## La2Pt3PdSn2 in P3m1, neutral missing La atom (8-fold site), 32-atom cell
r2SCAN meta-GGA results
average DOS within approximately ±0.4 eV of the Fermi level: 0.518 states/eV per atom